Calculated properties

VZn2 (103) surface (I4/mmm) by DFT-r2SCAN → workfunction 4.59 eV
NaCo2Al9 (P6/mmm), (10-10) surface, no spin by DFT-r2SCAN → workfunction 3.81 eV
BaAg3Cd2 (21-32) surface (P6/mmm) by DFT-r2SCAN → workfunction 3.22 eV
Ta2NbRu3 (001) surface (Pmma) by DFT-r2SCAN → workfunction 4.44 eV
Zr8C3N2 (C2/m), (111) surface by DFT-r2SCAN → workfunction 3.22 eV
Fe5Co4Ge (510) surface (C2/m) by DFT-r2SCAN → workfunction 4.81 eV
Ag5Au2Al (041) surface (Pbam) by DFT-r2SCAN → workfunction 4.62 eV
MoIr2 (010) surface (Cmcm) by DFT-r2SCAN → workfunction 4.95 eV